Simulation summary

tetragonal Rh4Co3Ge (#139), (101) face / DFT (r2SCAN) / E_surf 1.8 J/m2
tetragonal NiNdGe3 (#107), (100) face, without spin polarization / DFT (r2SCAN) / E_surf 0.8 J/m2
cubic Cu4HfLi (#216), (100) face / DFT (r2SCAN) / E_surf 1.5 J/m2
tetragonal ZnCa2Sb2 (#122), (001) face / r²SCAN+rVV10 (remark: may be polar) / E_surf 0.9 J/m2
G-phase Pd16Zr6Si7, (100) face / DFT (r2SCAN) / E_surf 1.7 J/m2
tetragonal IrOsVMg (#99), (001) face / DFT (r2SCAN) / E_surf 1.9 J/m2
triclinic GaMg15Si15BAs32 (#1), (011) face / DFT (r2SCAN) (remark: may be polar) / E_surf 0.7 J/m2
Li4Ca3Si2N6 (C2/m), (001) surface / DFT (r2SCAN) / E_surf 1.2 J/m2
triclinic copper chromate (CuCrO4) (#2), (001) face / r²SCAN+U+rVV10 / E_surf 0.2 J/m2
triclinic B2TeO6 (#2), (001) face / r²SCAN+rVV10 / E_surf 0.2 J/m2
hexagonal Mo6C5 (#194), (0001) face / DFT (r2SCAN) / E_surf 2.5 J/m2
orthorhombic NiY2Si3Se (#63), (010) face, without spin polarization / DFT (r2SCAN) / E_surf 0.4 J/m2
tetragonal AlGa2Ru2 (#139), (001) face / DFT (r2SCAN) / E_surf 0.9 J/m2
monoclinic ordered CsIn0.5Ga0.5Se2 (#5), (100) face / DFT (r2SCAN) / E_surf 0.2 J/m2
hexagonal ordered Ba1.5Sr1.5BiN (#194), (21-30) face / r²SCAN+rVV10 (remark: may be polar) / E_surf 0.8 J/m2
Mg3Al14O24 (P-3m1), (01-13) surface / DFT (r2SCAN) (remark: may be polar) / E_surf 1.9 J/m2